First-principles data

r²SCAN+rVV10 predicts that orthorhombic titanium vanadium molybdenum selenide TiVMoSe5 (No. 31) has a density of 5.99 g/cm^3, a decomposition energy (negative if stable) of 132 meV per atom, a cohesion energy of 4.59 eV atom⁻¹ and a density of states at the Fermi level of 0.30 per eV per atom.